r2SCAN+rVV10 run on hexagonal Bi3La5 [P63/mcm] finished: number of electrons in occupied 6p states per Bi atom = 3.5, occupied Bi 6p band centre relative to EF = -2.52 eV
r2SCAN+rVV10 run on C19H11NO2 [Pc] finished: number of electrons in occupied 2p states per N atom = 3.5, normalized first moment of the occupied N 2p projected density of states about the VBM = -3.97 eV
r²SCAN run on tetragonal Co2DyGe2 [I4/mmm] finished: number of electrons in occupied 5d states per Dy atom = 2.2, occupied Dy 5d band centre relative to EF = -2.88 eV, number of electrons in occupied 3d states per Co atom = 7.9, occupied Co 3d band centre relative to EF = -1.92 eV, number of electrons in occupied 4s states per Ge atom = 1.4, occupied Ge 4s band centre relative to EF = -9.45 eV
r²SCAN run on K2NaHgF6 [P21/c] finished: number of electrons in occupied 3p states per K atom = 6.0, normalized first moment of the occupied K 3p projected density of states about the VBM = -10.56 eV, number of electrons in occupied 5d states per Hg atom = 9.5, normalized first moment of the occupied Hg 5d projected density of states about the VBM = -5.14 eV, number of electrons in occupied 2p states per F atom = 5.7, normalized first moment of the occupied F 2p projected density of states about the VBM = -2.17 eV
r²SCAN run on monoclinic Pd2La4N [C2/m] finished: number of electrons in occupied 5d states per La atom = 1.9, occupied La 5d band centre relative to EF = -1.90 eV, number of electrons in occupied 4f states per La atom = 0.2, occupied La 4f band centre relative to EF = -2.00 eV, number of electrons in occupied 4d states per Pd atom = 9.2, occupied Pd 4d band centre relative to EF = -3.27 eV
r²SCAN run on hexagonal Sn3Ir2Sc3 [P-62m] finished: number of electrons in occupied 5p states per Sn atom = 2.8, occupied Sn 5p band centre relative to EF = -3.17 eV
r2SCAN+rVV10 run on Rb3CeSm3S8 [R-3m] finished: number of electrons in occupied 3p states per S atom = 4.8, normalized first moment of the occupied S 3p projected density of states about the VBM = -1.16 eV
r²SCAN run on cubic CuRhCoNb [F-43m] finished: number of electrons in occupied 4d states per Nb atom = 4.3, occupied Nb 4d band centre relative to EF = -2.98 eV, number of electrons in occupied 3d states per Co atom = 7.8, occupied Co 3d band centre relative to EF = -2.06 eV, number of electrons in occupied 4d states per Rh atom = 8.3, occupied Rh 4d band centre relative to EF = -3.14 eV
r2SCAN+rVV10 run on monoclinic C14H12CdN6O2S2 [P21/c] finished: number of electrons in occupied 2p states per N atom = 3.8, normalized first moment of the occupied N 2p projected density of states about the VBM = -4.45 eV, number of electrons in occupied 1s states per H atom = 0.6, normalized first moment of the occupied H 1s projected density of states about the VBM = -6.67 eV, number of electrons in occupied 3p states per S atom = 4.4, normalized first moment of the occupied S 3p projected density of states about the VBM = -1.82 eV
r²SCAN run on Ca2PaPuO8 [Cmmm] finished: number of electrons in occupied 5f states per Pu atom = 4.7, normalized first moment of the occupied Pu 5f projected density of states about the VBM = -2.14 eV, number of electrons in occupied 2p states per O atom = 4.6, normalized first moment of the occupied O 2p projected density of states about the VBM = -2.28 eV
r²SCAN run on tetragonal Ni4Nb9Si [I4/mcm] finished: number of electrons in occupied 4d states per Nb atom = 4.3, occupied Nb 4d band centre relative to EF = -2.22 eV, number of electrons in occupied 3d states per Ni atom = 8.7, occupied Ni 3d band centre relative to EF = -2.32 eV, number of electrons in occupied 3p states per Si atom = 2.8, occupied Si 3p band centre relative to EF = -3.86 eV
r²SCAN run on tetragonal Sn4Pt3PdLa2 [P-4m2] finished: number of electrons in occupied 5d states per Pt atom = 9.0, occupied Pt 5d band centre relative to EF = -3.63 eV, number of electrons in occupied 5s states per Sn atom = 1.4, occupied Sn 5s band centre relative to EF = -7.94 eV, number of electrons in occupied 5p states per Sn atom = 2.7, occupied Sn 5p band centre relative to EF = -3.30 eV
r²SCAN run on rhombohedral Ga6La12C [R-3] finished: number of electrons in occupied 4p states per Ga atom = 2.1, occupied Ga 4p band centre relative to EF = -1.11 eV, number of electrons in occupied 2p states per C atom = 3.0, occupied C 2p band centre relative to EF = -2.17 eV
r²SCAN run on VPt5Ge [P4/mmm] finished: number of electrons in occupied 3d states per V atom = 3.7, occupied V 3d band centre relative to EF = -2.48 eV, number of electrons in occupied 5d states per Pt atom = 9.0, occupied Pt 5d band centre relative to EF = -3.79 eV, number of electrons in occupied 4s states per Ge atom = 1.4, occupied Ge 4s band centre relative to EF = -10.22 eV
r²SCAN run on tetragonal Sn2Mg2Ca [P4/nmm] finished: number of electrons in occupied 5s states per Sn atom = 1.7, occupied Sn 5s band centre relative to EF = -7.46 eV, number of electrons in occupied 5p states per Sn atom = 4.0, occupied Sn 5p band centre relative to EF = -2.38 eV
r²SCAN run on tetragonal Sn2MgCaBa [I-4m2] finished: number of electrons in occupied 5p states per Ba atom = 6.0, occupied Ba 5p band centre relative to EF = -14.21 eV, number of electrons in occupied 5s states per Sn atom = 1.6, occupied Sn 5s band centre relative to EF = -7.21 eV, number of electrons in occupied 5p states per Sn atom = 4.0, occupied Sn 5p band centre relative to EF = -1.74 eV
r2SCAN+rVV10 run on Sr2RhIrGe2 [Ibam] finished: number of electrons in occupied 4p states per Ge atom = 3.2, occupied Ge 4p band centre relative to EF = -3.21 eV
r²SCAN run on tetragonal ZnSrAsF [P4/nmm] finished: number of electrons in occupied 3d states per Zn atom = 10, normalized first moment of the occupied Zn 3d projected density of states about the VBM = -7.29 eV, number of electrons in occupied 4s states per As atom = 1.8, normalized first moment of the occupied As 4s projected density of states about the VBM = -10.61 eV, number of electrons in occupied 4p states per As atom = 4.8, normalized first moment of the occupied As 4p projected density of states about the VBM = -2.42 eV
r²SCAN run on monoclinic Rh6Ti5Ge [P2/m] finished: number of electrons in occupied 4p states per Ge atom = 3.0, occupied Ge 4p band centre relative to EF = -4.52 eV
r²SCAN run on cubic GaPtCu2 [F-43m] finished: number of electrons in occupied 4p states per Ga atom = 2.6, occupied Ga 4p band centre relative to EF = -4.38 eV
r²SCAN run on tetragonal Sn4ZnAu3Ba2 [P-4m2] finished: number of electrons in occupied 5p states per Ba atom = 6.0, occupied Ba 5p band centre relative to EF = -13.72 eV, number of electrons in occupied 5d states per Au atom = 9.7, occupied Au 5d band centre relative to EF = -4.88 eV, number of electrons in occupied 3d states per Zn atom = 10, occupied Zn 3d band centre relative to EF = -7.44 eV
r²SCAN run on ScHfSb [I4/mmm] finished: number of electrons in occupied 3d states per Sc atom = 1.9, occupied Sc 3d band centre relative to EF = -1.68 eV, number of electrons in occupied 5d states per Hf atom = 3.2, occupied Hf 5d band centre relative to EF = -1.74 eV, number of electrons in occupied 5s states per Sb atom = 1.5, occupied Sb 5s band centre relative to EF = -10.24 eV
r²SCAN run on monoclinic Al2GaAu6 [C2/c] finished: number of electrons in occupied 3p states per Al atom = 2.3, occupied Al 3p band centre relative to EF = -4.42 eV
r²SCAN run on monoclinic Pb2RbIO6 [P21/c] finished: number of electrons in occupied 5p states per I atom = 1.4, normalized first moment of the occupied I 5p projected density of states about the VBM = -6.07 eV, number of electrons in occupied 2p states per O atom = 5.0, normalized first moment of the occupied O 2p projected density of states about the VBM = -2.51 eV